DFT-r2SCAN gives Ta at an interstitial site in monoclinic HfO2 (P21/c) (M_tot = 1 μ_B at q = -2, M_tot = 0 μ_B at q = -3) (remark: one charge is never the lowest (negative U); one charge would lose its carrier to a band; the host also self-traps holes; such energies were too low in their lab check) a vertical emission energy if radiative (hole capture at charge -3) of 4.07 eV.

DFT-r2SCAN predicts that H at an interstitial site complexed with an O self-interstitial in α-quartz SiO2 (total spin moment of 1 μB in the 0 charge state and 0 μB in the -1 charge state, with a metastable structure in the 0 charge state) (remark: such energies were too low in their lab check) has a vertical emission energy if radiative (electron capture at charge 0) of 2.64 eV, a vertical photoionization energy (electron release from charge -1) of 6.01 eV, a vertical emission energy if radiative (hole capture at charge -1) of 0.59 eV and a vertical photoionization energy (hole release from charge 0) of 3.96 eV.

HISS predicts that Mn incorporated on the Ga sublattice in wurtzite GaN (M_tot = 4 μ_B at q = 0, M_tot = 5 μ_B at q = -1) (remark: such values missed their lab check) has a vertical emission energy if radiative (electron capture at charge 0) of 1.56 eV, a vertical photoionization energy (electron release from charge -1) of 3.08 eV, a vertical emission energy if radiative (hole capture at charge -1) of 0.98 eV and a vertical photoionization energy (hole release from charge 0) of 2.49 eV.

DFT-HSE06 predicts that Ru incorporated on the Al sublattice in α-Al2O3 (M_tot = 3 μ_B at q = +2, M_tot = 2 μ_B at q = +1) (remark: such energies were too low in their lab check) has a vertical emission energy if radiative (electron capture at charge +2) of 5.68 eV, a vertical photoionization energy (electron release from charge +1) of 7.69 eV, a vertical emission energy if radiative (hole capture at charge +1) of 0.42 eV and a vertical photoionization energy (hole release from charge +2) of 2.43 eV.

DD-r2SCAN gives Re on Si's site in zinc-blende SiGe (F-43m) (an ordered alloy, net spin 2 μB at charge +1 and 1 μB at charge 0) (remark: such values missed their lab check) a vertical emission energy if radiative (electron capture at charge +1) of 0.99 eV, a vertical photoionization energy (electron release from charge 0) of 1.08 eV and a vertical photoionization energy (hole release from charge +1) of 0.11 eV.

HISS gives W incorporated on the Hf sublattice in HfZrO4 (Pc) (M_tot = 3 μ_B at q = -1, M_tot = 2 μ_B at q = -2) (remark: one charge is never the lowest (negative U); the host also self-traps holes; such values missed their lab check) a vertical emission energy if radiative (hole capture at charge -2) of 4.64 eV.

DFT-HSE06 gives a N self-interstitial in beta-Si3N4 (P63/m) (M_tot = 0 μ_B at q = +1, M_tot = 1 μ_B at q = 0) (remark: such energies were too low in their lab check) a vertical emission energy if radiative (electron capture at charge +1) of 3.48 eV, a vertical photoionization energy (electron release from charge 0) of 5.61 eV, a vertical emission energy if radiative (hole capture at charge 0) of 0.16 eV and a vertical photoionization energy (hole release from charge +1) of 2.29 eV.

DFT-r2SCAN gives Mn on Ga's site in InGaZnO4 (P2/m) (with its cations ordered, net spin 2 μB at charge +2 and 3 μB at charge +1) (remark: one charge would lose its carrier to a band; such energies were too low in their lab check) a vertical emission energy if radiative (electron capture at charge +2) of 0.87 eV and a vertical photoionization energy (hole release from charge +2) of 0.92 eV.

HISS predicts that Re incorporated on the Zr sublattice in monoclinic ZrO2 (M_tot = 2 μ_B at q = +1, M_tot = 3 μ_B at q = 0) (remark: a lower electronic state was found; such values missed their lab check) has a vertical emission energy if radiative (electron capture at charge +1) of 0.99 eV and a vertical photoionization energy (electron release from charge 0) of 4.29 eV.

DFT-HSE06 gives a vacancy of La in hexagonal La2O3 (P-3m1) (net spin 1 μB at charge 0 and 0 μB at charge -1, in a metastable form at charge 0) (remark: the same atoms are lower as another defect; such energies were too low in their lab check) a vertical emission energy if radiative (electron capture at charge 0) of 3.37 eV.

HISS gives a substitutional Ag impurity complexed with H at an interstitial site in diamond cubic Si (M_tot = 1 μ_B at q = +1, M_tot = 2 μ_B at q = 0) (remark: the spin is unsure; such values missed their lab check) a vertical emission energy if radiative (electron capture at charge +1) of 1.02 eV, a vertical photoionization energy (electron release from charge 0) of 1.27 eV, a vertical emission energy if radiative (hole capture at charge 0) of 0.15 eV and a vertical photoionization energy (hole release from charge +1) of 0.40 eV.

DFT-r2SCAN predicts that B at an interstitial site in 4H-SiC (total spin moment of 0 μB in the +3 charge state and 1 μB in the +2 charge state, with a metastable structure in the +3 charge state) (remark: such energies were too low in their lab check) has a vertical emission energy if radiative (electron capture at charge +3) of 1.78 eV and a vertical photoionization energy (hole release from charge +3) of 0.83 eV.